compound	symmetry	case	theory	remark	result
AlSc₂Y₂N₅	C2/m	-	PBEsol	-	compression modulus 192 GPa
Ni₄YSb₂	P4₂/mnm	(100) surface, 7.4 Å film	r²SCAN	-	mean nearest-neighbor separation 2.426 Å; extent of the slab's atomic coordinates along the surface normal 7.542 Å; minimum atomic pair distance r_min 2.326 Å
Al₄NiLa₂Ge₂	I4/mmm	Y dopant on a La site (Y_La), 1 in 8	WC	doubtful: it includes the strain energy of another functional's geometry	substitution energy -0.14 eV
In₅P₂Sb₃	Immm	(010) surface, 11.5 Å film	HISS	doubtful: it includes the strain energy of another functional's geometry	surface energy 0.19 J/m²
Pt₄SSe₅Te₂	P3m1	Cl dopant on a Se site (Cl_Se) (site 1 of 5), 1 in 15	HSE03	-	DOS near EF (about ±0.4 eV) 0.262 states/eV per atom
Al₂Cu₂Ni	Cm	-	PBEsol	-	DOS near EF (about ±0.2 eV) 0.276 states/eV per atom; polycrystalline shear modulus in the Voigt-Reuss-Hill approximation 50.12 GPa; Hill Young's modulus EH 135.4 GPa; VRH Poisson's ratio 0.351; longitudinal wave speed cL in a polycrystal 5.770 km s⁻¹; polycrystalline transverse sound velocity 2.766 km s⁻¹
CaBa₄Te₅	-	thin (112̄0)-oriented layer, about 10 Å thick ({110} on the underlying cubic axes), with Pb for the outermost Ba	r²SCAN	-	electron affinity (EA) 4.04 eV
M-type lutetium orthotantalate	-	Ir dopant on a Lu site (Ir_Lu), 1 in 4	PBEsol	-	substitution energy 10.19 eV